Calculated properties

Task: estimate the PBEsol result for HfNb2Sn [P2_1/m, #11].
Answer: Debye temperature from elastic constants 224.2 K